Calculated properties

Task: estimate the r2SCAN+rVV10 result for the ligand transfer F* + TiBr4 → Br* + TiFBr3, which hands Br to a top Li atom (originally bonded to 5 F) on LiF(100) slab (surface area of 1.18 nm² per cell) (remark: the saddle covers only part of the step).
Answer: Br-Li distance at the transition state (a bond that the reaction forms) 2.81 Å, Ti-F distance at the transition state (a bond that the reaction forms) 2.76 Å, Ti-Br distance at the transition state (a bond that the reaction breaks) 2.34 Å, F-Li distance at the transition state (a bond that the reaction breaks) 2.04 Å and lower bound on the transition state's imaginary frequency 95 cm-1